Q: What does r²SCAN+rVV10 give for a short-circuited capacitor of (100)-oriented tetragonal Hf$_{0.5}$Zr$_{0.5}$O$_2$ (space group P42/nmc) with (110)-oriented platinum electrodes (8 cation planes thick, ordered alloy, clamped to the polar phase's lattice, pseudocubic indices, fourfold axis in the plane along the polar phase's long axis, fcc Pt strained to fit the film, abrupt single-domain model, planes counted from an interface, mean of both sides) (remark: not checked against measurements; the electrode is strained by up to 5.7%; an electrode reconstructed)?
A: The DOS at the Fermi level in cation layer 1 is 0.0365 per eV per cation, the DOS at the Fermi level in cation layer 2 is 0.00265 per eV per cation, the DOS at the Fermi level in cation layer 3 is 0.000225 per eV per cation and the DOS at the Fermi level in cation layer 4 is 2.25e-05 per eV per cation.

Q: What does r²SCAN+rVV10 give for an MFM capacitor at V = 0 (film: Pca21 ZrO$_2$ (111), both electrodes: Ru (0001)) (6 cation planes thick, hcp Ru strained to fit the film, abrupt single-domain model, polarization counted from cubic fluorite, with 1/2 O removed for each outermost cation at its top interface, polarized away from the top interface, planes counted from the interface that the polarization points away from) (remark: not checked against measurements)?
A: The DOS at the Fermi level in cation layer 1 is 0.15 per eV per cation, the DOS at the Fermi level in cation layer 2 is 0.0073 per eV per cation, the DOS at the Fermi level in cation layer 3 is 0.00041 per eV per cation, the DOS at the Fermi level in cation layer 4 is 0.00037 per eV per cation, the DOS at the Fermi level in cation layer 5 is 0.0061 per eV per cation and the DOS at the Fermi level in cation layer 6 is 0.13 per eV per cation.

Task: estimate the r²SCAN+rVV10 result for an MFM capacitor at V = 0 (film: Pca21 HfO$_2$ (001), both electrodes: Mo (110)) (8 cation planes thick, bcc Mo strained to fit the film, abrupt single-domain model, polarization counted from cubic fluorite, with 1/2 O removed for each outermost cation at its top interface, polarized away from the top interface, planes counted from the interface that the polarization points away from) (remark: not checked against measurements).
Answer: DOS at the Fermi level in cation layer 1 0.18 per eV per cation, DOS at the Fermi level in cation layer 2 0.0094 per eV per cation, DOS at the Fermi level in cation layer 3 0.00054 per eV per cation, DOS at the Fermi level in cation layer 4 3.7e-05 per eV per cation, DOS at the Fermi level in cation layer 5 4.8e-05 per eV per cation and DOS at the Fermi level in cation layer 6 0.00066 per eV per cation